First-principles data

compound & symmetry & case & functional & remark & result \\
\hline
amorphous SiO2 with 4.1 OH per nm² & - & etch step (*O)3Si(OH) + HF(g) + H2O(g) → (*O)3SiF + H2O(g) + H2O(g) (HF replacing OH, with H2O as the proton's relay), at a site where one Si atom starts bonded to O at 1.59, O at 1.61, O at 1.64, O at 1.65 Å, 1.45 nm² cell & r²SCAN+rVV10 & this method missed its lab check on barriers; one patch of a glass that a learned potential made; one site of one small amorphous model; the surface is metastable, as it has a lower form & forward activation barrier starting from the adsorbed reactant 1.19 eV; ETS − E_separated reactants -0.22 eV; ETS − E_intermediate for the reverse step 0.95 eV \\
clean Si(100)-p(2×2) with buckled dimers & - & reaction SiH3Me → SiH2Me* + H* (SiH3Me = methylsilane), 1.18 nm² cell & rev-vdW-DF2//r²SCAN+rVV10 & r2SCAN+rVV10 missed its lab check on barriers; a lower path may exist & ETS − EIS, with the adsorbed state as initial state (IS) 0.35 eV; energy of the transition state with respect to the separated reactants -0.20 eV \\
gaseous [Al(OSiMe3)3]2 & - & - & PBE0-D3(BJ) & - & magnitude of the dipole moment 1.18 D; HOMO eigenvalue -7.64 eV; calculated E_LUMO − E_HOMO 7.20 eV; zero-point correction 1832.7 kJ mol⁻¹; standard molar entropy at 298 K 1267 J/(mol K); wavenumber of the strongest IR-active mode in the harmonic approximation 873 cm^-1 \\
TS3 (aqueous Ge–O cleavage by HF₂⁻, GeF₃-OGe(OH)₃ cluster model of GeO₂) & - & 3 further explicit waters, etchant at 1 mol/L, associative path; at this point: Ge-O breaks and 3 H transfers & B3LYP-D4/C-PCM & - & Ge–O distance to the leaving group 3.040 angstrom; magnitude of the imaginary vibrational frequency 58 cm^-1 \\
Nb(CH3O)2 adsorbed on Si-terminated NbSi2(10-12) & - & - & rev-vdW-DF2 & this method missed its lab check & energy of formation from Nb(s), CH₄(g), H₂O(g) and H₂(g) -0.48 eV \\
substitutional nitrogen impurity (N_O) in low-density (5.24 g cm⁻³) amorphous InGaZnO₄ & - & at an O site originally bonded to Ga at 1.80 Å, Ga at 1.87 Å, Zn at 1.95 Å & r2SCAN meta-GGA & a learned potential made the glass; not checked against measurements, and a related check on crystals missed; a single hole may be bound too weakly; one site in one model; the holes would rather be in the valence band & correlation energy U 1.11 eV \\
free-standing (001) slab of polar orthorhombic (Pca21) Hf₀.₅Zr₀.₅O₂ with 12 cation layers & - & polar axis c, Hf and Zr in alternate planes, bare, faces named by its polarization as cut & r²SCAN on r²SCAN+rVV10 geometries & not checked against measurements; the film left that phase as it relaxed, and what it became depends on the search & slab energy in excess of the bulk crystal divided by the total area of both surfaces 1.717 J m⁻²; energy with respect to the bulk monoclinic (P21/c) phase 291.5 meV per cation; vacuum level of the positively polarized surface relative to the negatively polarized surface 0.00 eV \\
fcc Ir(111) / 1 atomic plane of hcp Ru(0001) / fcc Ir(111) junction & - & listed from the bottom up, strained by up to 0.4%, close-packed rows parallel, the two leads twinned & PBEsol + Landauer transport & the same calculation in r2SCAN missed its lab check on sharp joins of pure metals; an idealized interface & specific resistance (resistance × area) 0.203 fΩ m²; mean electron reflectivity 28.0 %; Landauer conductance per unit cross-sectional area 1.382 ×10¹⁵ S/m² \\
Cu self-diffusion in bulk fcc Cu & - & - & GGA-PBEsol & the same calculation in r2SCAN missed its lab check & VFE of Cu 1.26 eV; formation energy E_f of the Cu self-interstitial defect 3.62 eV \\
bond scission of adsorbed CFCOH that gives CFCO* and H* on rhodium (211) & - & - & rev-vdW-DF2 & not checked against measurements & ΔEr (each adsorbed species calculated separately) -0.29 eV \\
isolated system of one neutral zirconium atom and one neutral rhodium atom & - & lowest electronic state found, spin-unrestricted & scalar-relativistic r²SCAN & spin-contaminated, so the true ground state's may differ & net number of unpaired spins at a separation of 0.4 Å 1 \\
gas-phase proton-transfer reaction BCl₃ + N₂H₄ → BCl₂NHNH₂ + HCl & - & - & r²SCAN-D4//ωB97X-D3(BJ) & - & ΔH_rxn at 298 K -61.6 kJ mol⁻¹ \\
Al3Sc & Pm-3m & free-standing 0.71 nm thick (111) film, 3 atomic layers, with 3.5 N atoms/nm² adsorbed in an ordered layer on the top face, 300 K, current along [1-21] & r2SCAN meta-GGA & not checked against measurements & ballistic-limit G/W 4.43 G₀/nm; ballistic conductance per unit cross-sectional area 0.485 ×10¹⁵ S/m²; ratio of ballistic conductance per cross-sectional area to that of the bulk 0.862; bulk-normalized conductivity (CRTA, same τ as bulk) 0.358 \\
the reaction CHCHCHCHCHC* → CHCHCHCHC* + CH* on Al-terminated γ-TiAl(110) & - & - & r²SCAN+rVV10//rev-vdW-DF2 & not checked against measurements; the slab's lower magnetic state isn't used & ΔEr (each adsorbed species calculated separately) -0.91 eV \\
the gas-phase reaction NBr → N + Br & - & - & r²SCAN-D4//PBE0-D3(BJ) & not checked against measurements & bond strength as the dissociation enthalpy at T = 298 K 235.5 kJ mol⁻¹ \\
bilayer of α-In2Se3 (fourfold side down) in AbBcA CaAbC stacking & - & sites lettered from the bottom, anions in capitals & rev-vdW-DF2 & not checked against measurements; rough, as the gap is nearly or fully closed; a layer's own planes slip at some shifts, so it may keep its form only by symmetry; sensitive to the choice of valence shells & energy relative to AbBcA BcCaB stacking 13.73 meV per unit cell; vertical separation between the closest atomic planes of neighboring layers 3.052 angstrom \\